First-principles data

When orthorhombic AlBN$_2$ in Imm2, no. 44 (+0.8% axial strain in the [010] direction) is calculated with r2SCAN+D3(BJ), the longest N–neighbour distance in the first coordination sphere is 1.851 Å.